| formula | space group | case | theory | remark | result |
|---|---|---|---|---|---|
| PtPd5GeSi2 | Amm2 | (010)-oriented surface, 16.7 Å film | HSE12s | doubtful: it includes the strain energy of another functional's geometry | E_surf 1.42 J/m² |
| BeHgS2 | P-4m2 | Be-site Al, 1 in 8 | vdW-DF3-opt2 | doubtful: it includes the strain energy of another functional's geometry | ΔE_sub 0.48 eV |
| Pt2S3Se | P3m1 | neutral Cu in an interstitial position, 36-atom cell, from the pure elements | HSE06+D3(BJ) | doubtful: it includes the strain energy of another functional's geometry | ΔEf 1.16 eV |
| Mg3Rh2Zn4 | C2/m | (001)-oriented surface, 7.7 Å film | v2-sregTM | - | calculated bandgap 0.00 eV |
| Pt3Cu7 | C2/m | (010)-oriented surface, 5.6 Å film | DFT-r2SCAN | - | density of states within about 0.2 eV of the Fermi energy 0.478 states/eV per atom |
| Ba4Sr5Ir | I4/mmm | neutral Ba vacancy, 30-atom cell, from the pure elements | PET-MAD-S 1.6 (machine-learned potential) | - | ΔEf 0.85 eV |
| AuCl | I41/amd | Cl-site I, 25% I | DFT-HSE06 | - | calculated largest eigenvalue gap in the neighborhood of the Fermi level 3.362 eV; calculated HOMO-LUMO gap 3.362 eV |
| alpha-MoO3 | - | Mo-site Fe, 25% Fe | rVV10 | - | total magnetization of the cell 2 μ_B; maximum local spin moment 1.224 μ_B |
| Hf2TiSnS8 | P3m1 | neutral Sn on the S site (site 8 of 8), 36-atom cell | rVV10 | doubtful | total magnetization of the cell 0.122 μ_B; maximum local spin moment 0.031 μ_B |
| Zr2IrNi3Si4 | P-4m2 | Hf substituting for Zr, 1 in 8 | PET-OMAD-S (machine-learned potential) | - | ΔE_sub 0.35 eV |
| D022 TaAl3 | I4/mmm | - | r²SCAN-L | - | density of states within about 0.4 eV of the Fermi energy 0.172 states/eV per atom |
| BaAl2Ge2 | I4/mmm | (101)-oriented surface, 4.0 Å film | DFT-r2SCAN | - | electron affinity (EA) 4.18 eV |
| Fe2CoNi4 | R3m | (11-20)-oriented surface, 4.9 Å film | DFT-r2SCAN | - | density of states within about 0.2 eV of the Fermi energy 0.852 states/eV per atom; DOS spin polarization near EF -61.55 %; maximum local spin moment 3.248 μ_B |
| MgMn2P2O8F2 | P1 | neutral P vacancy (site 2 of 2), 30-atom cell | DFT-r2SCAN | doubtful: the cell isn't fully relaxed | calculated largest eigenvalue gap in the neighborhood of the Fermi level 0.621 eV; calculated HOMO-LUMO gap 0.371 eV |
| Mo2V2S5Se3 | Pm | neutral Se-on-Mo antisite (next to 6 S), 24-atom cell | vdW-DF2 | - | density of states within about 0.4 eV of the Fermi energy 0.497 states/eV per atom |
| Ti4TaAl5 | P2/m | (110)-oriented surface, 10.3 Å film | DFT-PBEsol | - | work function φ 3.84 eV |